* iron manganese selenide FeMnSe3 (Cmc21): r2SCAN DOS within ~0.2 eV of E_F 0.480 states/eV per atom, spin polarization P close to the Fermi level 8.01 %, largest local magnetic moment (spin contribution) 3.289 μB
* Hf-Zr compound HfZr7 (Immm), ε_biax = +1.2% in the (100) plane: SCAN+rVV10 DOS within ~0.2 eV of E_F 1.023 states/eV per atom
* Fe-Ni compound Fe3Ni2 (P4/mmm): r2SCAN DOS within ~0.2 eV of E_F 0.680 states/eV per atom, spin polarization P close to the Fermi level -57.59 %, largest local magnetic moment (spin contribution) 2.958 μB, μ_orb of the most magnetic element 0.052 μB [experiment: Fe0.6Ni0.4 (alloy, Fm-3m): ordered moment = 2.44 μB (polycrystal, for Fe, 298 K, disordered, neutron scattering)]
* Fe-Co-Ag compound FeCo3Ag (Cmcm): HISS DOS within ~0.2 eV of E_F 0.221 states/eV per atom, spin polarization P close to the Fermi level -13.50 %, largest local magnetic moment (spin contribution) 3.321 μB
* Y-Pd-Au-Zn compound Y4PdAu2Zn (R-3m), +2% uniaxial strain parallel to [11-20]: HISS DOS within ~0.2 eV of E_F 0.425 states/eV per atom
* VTa2SiC4 (R3m), on the lattice of ZrTa2SiC4: PBEsol DOS within ~0.2 eV of E_F 0.431 states/eV per atom
* Hf-Pd-Cu-In compound HfPdCuIn (F-43m): r2SCAN DOS within ~0.2 eV of E_F 0.355 states/eV per atom, ⟨v_F⟩ 5.529 10⁵ m/s, G_Hill 43.96 GPa, modulus of elasticity (Hill average) 120.3 GPa, elastic stiffness constant C11 175.9 GPa, elastic stiffness constant C12 139.7 GPa
* Hf4PbC2Se (P-6m2): r2SCAN DOS within ~0.2 eV of E_F 0.273 states/eV per atom
* U-Fe-Ga compound U2Fe2Ga (P4/mbm): HSE06 DOS within ~0.2 eV of E_F 0.830 states/eV per atom
* IrNi5 (Cmmm): BLYP DOS within ~0.2 eV of E_F 1.637 states/eV per atom, spin polarization P close to the Fermi level -37.30 %, largest local magnetic moment (spin contribution) 0.599 μB
* distorted 1T-NbTe2, +1.5% uniaxial strain parallel to [010]: SCAN DOS within ~0.2 eV of E_F 0.407 states/eV per atom
* cadmium selenide CdSe (Fm-3m), +1.5% uniaxial deformation along [001], cell otherwise fixed: AM05 DOS within ~0.2 eV of E_F 0.312 states/eV per atom, ⟨v_F⟩ 4.035 10⁵ m/s, strain-induced change in total energy 1.317 meV per atom, uniaxial stress (tension positive) 1.535 GPa